Calculated properties

At the HSE06 hybrid DFT level, ordered Ga0.5Al0.375In0.125As0.75Sb0.25 [Cm, no. 8] (+2.4% uniaxial strain along [100]) shows a longest distance from Sb to its first shell of neighbours of 2.732 Å and a mean transverse strain of -0.534 %.